DFT results

compound; space group; system; theory; result
HfGeO4; I41/a; (101) surface, 4.4 Å film; PBEsol; calculated band gap 3.56 eV
In2Al2SeS3; Cm; -; SevenNet-0 (machine-learned potential); energy of formation -0.78 eV per atom